Simulation summary

With BEEF-vdW on rescaled rev-vdW-DF2 geometries, we obtain for atomic F adsorbed as a layer on the Al-terminated (100) face of RuAl (F at a coverage of 9.8 × 10¹⁸ atoms m⁻²) (remark: the same calculation in rev-vdW-DF2 missed its lab check on pure metals) an average F adsorption energy referenced to gaseous HF less half a H2 molecule, negative if exothermic of -1.72 eV.